{"compound": "Li5Si2BO8", "space_group": "Pc", "method": "r2SCAN meta-GGA", "density [g/cc]": 2.67, "decomposition energy (negative if stable) [meV atom⁻¹]": 42, "cohesive energy per atom [eV/atom]": 5.53}